1. Rb3PtH5 (rubidium platinum hydride) in P4/mbm, #127: LC-ωPBE calculated width of the largest electronic gap close to E_F 8.758 eV, calculated electronic gap between occupied and empty levels 8.758 eV
2. InBiO2, (10-10) film, about 9 Å thick (on the ordered crystal's own axes): PBEsol (remark: doubtful) vacuum work function 4.29 eV
3. HfSe3 (hafnium selenide) in P2_1/m, #11, Cu at the Hf position (Cu_Hf), substitution level 1/8: HSE06 (remark: doubtful: it includes the strain energy of another functional's geometry) substitution energy E_sub 6.03 eV
4. Cd2Zn4SeTe5 in P3m1, neutral Cd vacancy (site 2 of 2), 36-atom cell: r2SCAN (remark: doubtful: the moment doesn't fit the electron count, so bands are partly filled on this k-mesh) total spin moment m_s of the cell 0.676 Bohr magnetons, largest single-site spin moment (m_max) 0.082 Bohr magnetons
5. Cs2KRbCa4Bi4 in I4mm, #107: LDA (remark: doubtful) hole effective mass m_h* harmonically averaged over directions 0.769 m_0
6. CrRh6Ga intermetallic in P4/mmm, #123, neutral Ga-on-Cr antisite (Ga_Cr), 32-site supercell, all Δμ = 0 relative to the elemental phases: PBEsol formation energy E_f -0.37 eV
7. Mg2CdSe3 (magnesium cadmium selenide) in Cc, #9, As at the Se position (As_Se) (site 2 of 3), substitution level 1/18: WC total spin moment m_s of the cell 1 Bohr magnetons, largest single-site spin moment (m_max) 0.528 Bohr magnetons
8. Pt2Pd intermetallic in I4/mmm, #139, Ni at the Pt position (Ni_Pt), substitution level 1/18: r2SCAN (remark: doubtful: the run may have ended in a false, metastable or unconverged electronic or spin state) DOS near E_F (about ±0.4 eV) 1.524 states/eV per atom, total spin moment m_s of the cell 0.032 Bohr magnetons, largest single-site spin moment (m_max) 0.006 Bohr magnetons
9. Ta3B2 (tantalum boride) in P4/mbm, #127, Fe at the Ta position (Fe_Ta) (12-fold site), substitution level 1/18: PET-OMat-S (machine-learned potential) substitution energy E_sub 0.44 eV
10. Nb2ZnAl3 in P63/mmc: PET-MAD-S 1.6 (machine-learned potential) compression modulus 140 GPa
11. MgHf2Ni2, (100) film, about 7 Å thick (on the ordered crystal's own axes), with Sc for the outermost Hf: PBEsol vacuum work function 3.59 eV
12. Ta8Rh intermetallic, (110) slab, approx. thickness 14 Å, Nb instead of the outermost Ta: PBEsol DOS near E_F (about ±0.2 eV) 0.932 states/eV per atom
13. LaCrS3 (lanthanum chromium sulfide) in Pnma, #62, (0 1 0) slab, thickness t = 7.5 Å: PBEsol γ_surf 0.92 J m-2
14. InAu2SbBi2, (11-20) slab, ~9 Å thick, indexed on the ordered crystal's axes, outermost In replaced by Sn: optB86b-vdW vacuum work function 4.40 eV
15. Ca3Sn in P63/mmc, (0001) surface, 5.6 Å film: r2SCAN average nearest-neighbor distance 3.278 Å, slab thickness between the outermost nuclei 2.901 Å, shortest interatomic distance d_min 3.278 Å
16. Ti6TaIn5 in Cmmm, Sn substituting for In (site 1 of 3), 20% Sn: PBEsol DOS near E_F (about ±0.4 eV) 0.927 states/eV per atom
17. BaSi2 in P6/mmm, Cu substituting for Si, 1 in 24: r2SCAN-L (remark: doubtful: the cells may differ in a second way, such as a distortion that only some of them made, so their differences needn't come from the stated change) DOS near E_F (about ±0.4 eV) 0.470 states/eV per atom
18. Cd4SiGe3P4As4 in P1, #1: HSE06 excess enthalpy over a mechanical mixture of Cc CdSiPAs and Cc CdGePAs 0.914 meV/atom
19. cubic Pt3Al, Be at the Al position (Be_Al), substitution level 1/8: r2SCAN+D3(BJ) DOS near E_F (about ±0.4 eV) 0.594 states/eV per atom
20. Sc4PN3 in Pm-3m, #221: WC (remark: doubtful: it includes the strain energy of another functional's geometry) excess enthalpy over a mechanical mixture of Fm-3m ScN and Fm-3m ScP 355.6 meV/atom
21. RuMn3S6 (ruthenium manganese sulfide) in R-3, #148: PBEsol (remark: not the ground state) DOS near E_F (about ±0.4 eV) 0.553 states/eV per atom, spin polarization around the Fermi energy -12.74 %, largest single-site spin moment (m_max) 2.308 Bohr magnetons
22. AgTlS in Pnma, neutral Cu interstitial, 24-atom cell: r2SCAN largest displacement magnitude among host-lattice atoms 0.435 Å
23. LaFeAl2O6 (lanthanum iron aluminum oxide) in R3, #146: TASK (remark: not the ground state) largest single-site spin moment (m_max) 4.189 Bohr magnetons
24. LaZrPd2 intermetallic in P4/mmm, #123: TM DOS near E_F (about ±0.2 eV) 0.981 states/eV per atom, average band velocity magnitude at E_F 3.715 10⁵ m/s